Simulation summary

r2SCAN+rVV10 predicts that benzene adsorbed on bare α-Al2O3(0001) (0.73 intact molecules per nm²) has a net Bader charge of the adsorbate of 0.03 e and a change in vacuum level on adsorption of -0.42 eV.

rev-vdW-DF2 predicts that monatomic hydrogen adsorbed on the (110) facet of gamma-phase TiAl terminated by aluminum atoms has a net Bader charge of the adsorbate of -0.81 e, an adsorption-induced work function shift Δφ for a surface area of 1.37 nm² per adsorbate of -0.04 eV and a highest harmonic wavenumber of the adsorbate of 1229 1/cm.

rev-vdW-DF2 gives Ru(CH2CHCCH2)(PhEt) adsorbed on Ru(10-15) (PhEt: ethylbenzene) (remark: some starts fell apart, so it may be short-lived) a net Bader charge of the adsorbate of -0.79 e, an adsorption-induced work function shift Δφ for a surface area of 1.69 nm² per adsorbate of -0.86 eV and a highest harmonic wavenumber of the adsorbate of 3089 1/cm.

r2SCAN+rVV10 gives atomic H adsorbed on fluorinated rutile GeO2(110), with 5.6 terminal F and 5.6 bridging F per nm² (coverage 0.93 per nm²) (remark: a self-trapped state could be lower; the gap nearly closes, so it's sensitive to the cell and method) a net Bader charge of the adsorbate of 0.75 e, a change in vacuum level on adsorption of -1.04 eV and an absolute Hirshfeld spin moment of the adsorbate of 0.00 Bohr magnetons.

r2SCAN+rVV10 gives iPrCpH adsorbed on α-cristobalite SiO2(101) with 4.9 single silanols per nm² (0.61 intact molecules per nm²) a net Bader charge of the adsorbate of 0.07 e and a change in vacuum level on adsorption of -0.23 eV.

rev-vdW-DF2 gives Co(acac)2 adsorbed on Si-terminated CoSi2(111) precovered with 4.0 Si per nm² (1.49 nm² cell, acac: acetylacetonate) a net Bader charge of the adsorbate of -1.06 e, an adsorbate-induced work function change of -0.98 eV and a highest harmonic wavenumber of the adsorbate of 3103 1/cm.

r2SCAN+rVV10 gives atomic H adsorbed on Si0.5Ge0.5(100), with OH on each dimer's Si and H on its Ge, on alternate sides of the row (at an adsorbate coverage of 0.82 per square nanometre) (remark: one random arrangement of the alloy; a bond of the surface opens) a net Bader charge of the adsorbate of -0.69 e, a change in vacuum level on adsorption of 0.00 eV and an absolute Hirshfeld spin moment of the adsorbate of 0.02 Bohr magnetons.

r2SCAN+rVV10 predicts that O$_3$ adsorbed on H-terminated 4H-SiC(0001), with one H on each top Si atom (1.02 intact molecules per nm²) (remark: at best metastable, as a reacted form is lower in r2SCAN+rVV10) has a net Bader charge of the adsorbate of -0.06 e and a change in vacuum level on adsorption of 0.04 eV.

r2SCAN+rVV10 gives adsorbed AlCl3 on bare Ir(111) (associative (non-dissociative) adsorption at 0.98 nm⁻²) a net Bader charge of the adsorbate of 0.28 e and a work function shift upon adsorption of 0.29 eV.

rev-vdW-DF2 gives AlF$_2$ adsorbed on the Mo(110) surface a net Bader charge of the adsorbate of -0.12 e, an adsorption-induced work function shift Δφ for a surface area of 1.12 nm² per adsorbate of 0.61 eV and a highest harmonic wavenumber of the adsorbate of 811 1/cm.

rev-vdW-DF2 gives Ir(CH3NC(CH2)NCH3) adsorbed on Si-terminated IrSi(011) (axes b < a < c) a net Bader charge of the adsorbate of -1.78 e, an adsorption-induced work function shift Δφ for a surface area of 1.57 nm² per adsorbate of -0.57 eV and a highest harmonic wavenumber of the adsorbate of 3053 1/cm.

r2SCAN+rVV10 predicts that SiMe3Cl adsorbed on bare anatase TiO2(101) (0.86 intact molecules per nm²) (remark: at best metastable, as a reacted form is lower in r2SCAN+rVV10) has a net Bader charge of the adsorbate of 0.05 e and a change in vacuum level on adsorption of -0.80 eV.

rev-vdW-DF2 gives SiI on Si-terminated NiSi$_2$(111) a net Bader charge of the adsorbate of -0.05 e, an adsorption-induced work function shift Δφ for a surface area of 1.15 nm² per adsorbate of -0.07 eV and a highest harmonic wavenumber of the adsorbate of 272 1/cm.

r2SCAN+rVV10 gives TaCl$_5$ adsorbed on Si(100)-(2×1) with one NH$_2$ and one H per dimer, all NH$_2$ on the same side of the row (0.85 intact molecules per nm²) a net Bader charge of the adsorbate of -0.17 e and a change in vacuum level on adsorption of 0.88 eV.

rev-vdW-DF2 gives Ru(cyclo[CH2CHCHCHCHCH])(CO)3 adsorbed on Ru/Si-terminated CsCl-type RuSi(110) a net Bader charge of the adsorbate of -0.95 e, an adsorption-induced work function shift Δφ for a surface area of 1.7 nm² per adsorbate of -0.21 eV and a highest harmonic wavenumber of the adsorbate of 3069 1/cm.

rev-vdW-DF2 gives TiF adsorbed on the Si-terminated C54-TiSi$_2$(111) surface precovered with 8.8 Si atoms/nm² (supercell area of 1.36 nm²) a net Bader charge of the adsorbate of 0.80 e, an adsorbate-induced work function change of 0.25 eV and a highest harmonic wavenumber of the adsorbate of 681 1/cm.

rev-vdW-DF2 gives atomic Cl on Zn-precovered Rh(111) (11.9 Zn/nm²) (supercell area of 1.01 nm²) (remark: the surface itself rearranges; the layer rearranges into a higher form than its reference, and a lower one may exist) a net Bader charge of the adsorbate of -0.57 e, an adsorbate-induced work function change of 0.16 eV and a highest harmonic wavenumber of the adsorbate of 228 1/cm.

r2SCAN+rVV10 predicts that Ga(NMe2)3 adsorbed on bare β-Ga2O3(010) (0.73 intact molecules per nm²) (remark: the surface is metastable, as it has a lower form; at best metastable, as a reacted form is lower in r2SCAN+rVV10) has a net Bader charge of the adsorbate of 0.26 e and a change in vacuum level on adsorption of -1.25 eV.

rev-vdW-DF2 gives CHCCHC adsorbed on Al-terminated θ-CuAl2(001) (remark: the surface itself rearranges) a net Bader charge of the adsorbate of -3.78 e, an adsorption-induced work function shift Δφ for a surface area of 1.46 nm² per adsorbate of -0.05 eV and a highest harmonic wavenumber of the adsorbate of 2959 1/cm.

rev-vdW-DF2 predicts that CH$_3$N(C)CH$_2$CN(CH)CH$_3$ adsorbed on the Co(0001) surface has a net Bader charge of the adsorbate of -1.01 e, an adsorption-induced work function shift Δφ for a surface area of 0.85 nm² per adsorbate of -1.78 eV and a highest harmonic wavenumber of the adsorbate of 3025 1/cm.

rev-vdW-DF2 gives adsorbed MoO(HCl)(NH)Cl on β-phase Mo$_2$N(001) with a mixed Mo–N termination (remark: some starts fell apart, so it may be short-lived) a net Bader charge of the adsorbate of -1.09 e, an adsorption-induced work function shift Δφ for a surface area of 1.08 nm² per adsorbate of -0.26 eV and a highest harmonic wavenumber of the adsorbate of 3359 1/cm.

rev-vdW-DF2 gives CH2CH adsorbed on Si-terminated ZrSi2(021) (axes c < a < b) a net Bader charge of the adsorbate of -0.87 e, an adsorption-induced work function shift Δφ for a surface area of 0.92 nm² per adsorbate of -0.35 eV and a highest harmonic wavenumber of the adsorbate of 3100 1/cm.

r2SCAN+rVV10 gives SiMe2(NMe2)2 adsorbed on β-Si3N4(0001) with 6.0 OH and 6.0 NH per nm² (0.67 intact molecules per nm²) (remark: the surface is metastable, as it has a lower form) a net Bader charge of the adsorbate of 0.14 e and a change in vacuum level on adsorption of -0.89 eV.

rev-vdW-DF2 gives Ni(CH$_2$CHCH) adsorbed on the mixed aluminum/nickel-terminated (110) face of NiAl already covered with 6.4 Al(CH$_3$) species per square nanometer (supercell area of 0.94 nm²) (remark: the layer rearranges into a higher form than its reference, and a lower one may exist; an adsorbed state may be short-lived) a net Bader charge of the adsorbate of -2.10 e, an adsorbate-induced work function change of -0.04 eV and a highest harmonic wavenumber of the adsorbate of 3115 1/cm.

r2SCAN+rVV10 gives Si$_2$Cl$_6$ on fluorinated monoclinic ZrO$_2$($\bar{1}$11) with 18.0 F/nm² (0.75 intact molecules per nm²) (remark: the surface is metastable, as it has a lower form) a net Bader charge of the adsorbate of 0.04 e and a change in vacuum level on adsorption of -0.17 eV.

rev-vdW-DF2 predicts that N(CH$_3$)$_2$ on Al-terminated RuAl(100) has a net Bader charge of the adsorbate of -0.92 e, an adsorption-induced work function shift Δφ for a surface area of 1.07 nm² per adsorbate of -0.19 eV and a highest harmonic wavenumber of the adsorbate of 2937 1/cm.

rev-vdW-DF2 gives Al(acac)(CH$_3$) on the Al/Rh-terminated RhAl(110) surface (acac: acetylacetonate) a net Bader charge of the adsorbate of -0.52 e, an adsorption-induced work function shift Δφ for a surface area of 1.01 nm² per adsorbate of -0.69 eV and a highest harmonic wavenumber of the adsorbate of 3034 1/cm.

r2SCAN+rVV10 predicts that Mo(CO)6 adsorbed on a clean amorphous InGaZnO4 surface (associative (non-dissociative) adsorption at 0.86 nm⁻²) (remark: one small patch, and a learned potential made the glass) has a net Bader charge of the adsorbate of -0.01 e and a change in vacuum level on adsorption of -0.58 eV.

r2SCAN+rVV10 gives NO on clean Pt(111) (0.94 intact molecules per nm²) (remark: the program warned about an electronic state) a net Bader charge of the adsorbate of -0.40 e, a work function shift upon adsorption of 0.07 eV and an absolute Hirshfeld spin moment of the adsorbate of 0.00 Bohr magnetons.

r2SCAN+rVV10 gives thiophene adsorbed on bare monoclinic HfO2(-111) (0.76 intact molecules per nm²) a net Bader charge of the adsorbate of 0.07 e and a change in vacuum level on adsorption of -0.49 eV.

r2SCAN+rVV10 predicts that H$_2$S on GaN(0001) covered by F at three-quarters of a monolayer, counted per top Ga atom (0.95 intact molecules per nm²) (remark: the slab has an unscreened polarization field; a bond of the surface opens) has a net Bader charge of the adsorbate of 0.28 e and a change in vacuum level on adsorption of -0.23 eV.

r2SCAN+rVV10 gives clean TiN(100) with adsorbed C$_2$H$_6$ (0.86 intact molecules per nm²) a net Bader charge of the adsorbate of -0.03 e and a work function shift upon adsorption of -0.17 eV.